compound  symmetry  functional  result
La3Zn7Ga4  C2/m  r2SCAN meta-GGA  electrons per atom (filled shells, La 5d) 2.6; band centre from the Fermi level (filled shells, La 5d) -2.39 eV; electrons per atom (filled shells, La 4f) 0.2; band centre from the Fermi level (filled shells, La 4f) -1.52 eV; electrons per atom (filled shells, Zn 3d) 9.9; band centre from the Fermi level (filled shells, Zn 3d) -7.47 eV
Ba6Bi3P  P21/c  r²SCAN+rVV10  electrons per atom (filled shells, P 3p) 5.0; band centre from the valence band top (filled shells, P 3p) -0.98 eV
BaSnV2O8  C2/m, #12  r2SCAN meta-GGA  electrons per atom (filled shells, Ba 5p) 5.9; band centre from the valence band top (filled shells, Ba 5p) -10.03 eV; electrons per atom (filled shells, Sn 5s) 0.6; band centre from the valence band top (filled shells, Sn 5s) -6.28 eV; electrons per atom (filled shells, Sn 5p) 0.8; band centre from the valence band top (filled shells, Sn 5p) -3.99 eV
AgBi2S3Cl  P21/m  r2SCAN meta-GGA  electrons per atom (filled shells, Ag 4d) 9.9; band centre from the valence band top (filled shells, Ag 4d) -3.07 eV; electrons per atom (filled shells, Bi 6s) 2.0; band centre from the valence band top (filled shells, Bi 6s) -10.29 eV; electrons per atom (filled shells, Bi 6p) 2.1; electrons per atom (filled shells, S 3p) 4.7
BaB4O6F2  P21/c  r2SCAN meta-GGA  electrons per atom (filled shells, F 2p) 5.6; band centre from the valence band top (filled shells, F 2p) -3.10 eV
CoNi4Al5  P4/mmm, #123  r2SCAN meta-GGA  electrons per atom (filled shells, Co 3d) 8.1; band centre from the Fermi level (filled shells, Co 3d) -1.93 eV; electrons per atom (filled shells, Ni 3d) 9.0; band centre from the Fermi level (filled shells, Ni 3d) -2.42 eV; electrons per atom (filled shells, Al 3p) 2.4; band centre from the Fermi level (filled shells, Al 3p) -4.53 eV
Sr5Pd2Bi5  C2/m, #12  r²SCAN+rVV10  electrons per atom (filled shells, Pd 4d) 9.6; band centre from the Fermi level (filled shells, Pd 4d) -2.49 eV; electrons per atom (filled shells, Bi 6s) 1.8; band centre from the Fermi level (filled shells, Bi 6s) -10.60 eV; electrons per atom (filled shells, Bi 6p) 4.2; band centre from the Fermi level (filled shells, Bi 6p) -2.04 eV
C12H17NO2S4  P-1, #2  r²SCAN+rVV10  electrons per atom (filled shells, N 2p) 3.9; band centre from the valence band top (filled shells, N 2p) -3.22 eV; electrons per atom (filled shells, S 3p) 3.1; band centre from the valence band top (filled shells, S 3p) -3.74 eV